Computed values

| Formula | Symmetry | Method | Result |
|---|---|---|---|
| MnTcO4Br | C2/m | r2SCAN+U shifted to the HSE06 gap | refractive index at 589 nm for light polarized at 4° to b 2.29; refractive index n for 589 nm light polarised at 10° to the c axis 2.38; n(589 nm) at 39° from the a axis 2.43 |
| Rb₂CmTe₃O₁₂ | C2/m | r2SCAN shifted to the HSE06 gap | index of refraction for b-polarized light (589 nm) 1.91; RI (589 nm, ⊥ bc plane) 2.01; refractive index for 589 nm light polarised parallel to the c-axis 2.24 |